cubic cesium hexachlorogermanate (space group Fm-3m); DFT-r2SCAN; formation energy -1.65 eV per atom [observed: formation enthalpy = -1451 kJ/mol (single crystal, 298 K)]
Rb2SnBr4Cl2 (space group I4/mmm); GW (G0W0@PBE); computed band gap Eg 3.51 eV
Sn2TiZrS8, two-dimensional crystal; DFT (LDA); work function 6.55 eV
La2PbSiO6 (space group I4/m); DFT-PBE; computed minimum vertical band gap 2.401 eV